Cd3Te2S (P3m1, no. 156) was studied in r2SCAN+rVV10, where its V/N equals 31 Å³/atom.

Within r2SCAN+U+rVV10, Mn5O12Te2 (P-1, no. 2) is found to have a V/N of 13 Å³/atom.